[r²SCAN+rVV10] Ta(NtBu)(NEt2)3 adsorbed on bare rutile SnO2(110), not dissociated, surface concentration 0.58E14 cm-2 (remark: the gap nearly closes, so it's sensitive to the cell and method): length of the shortest adsorbate-to-surface Ta-O bond = 2.11 Å, largest change in d(Ta–N) from the free to the adsorbed molecule = 0.176 Å, largest change in d(C–H) from the free to the adsorbed molecule = 0.087 Å, largest change in d(C–N) from the free to the adsorbed molecule = -0.060 Å